Computed values

2H-MoTe2 (P63/mmc) with a substitutional Tc_Mo density of 5.4×10²⁰ cm⁻³ (4.17% of the Mo sublattice), bulk layered material, dopants in the neutral charge state, periodically repeated, pristine-host r2SCAN+rVV10 cell, C2v (mm2) point symmetry at the dopant site, without SOC
functional: r2SCAN on r2SCAN+rVV10 geometries
remark: not checked against measurements; another form is close in energy, and other methods may prefer it
proportion of the CBM wavefunction residing on Tc: 8.6 %
exchange splitting of the conduction band minimum (minority minus majority spin): 0.024 eV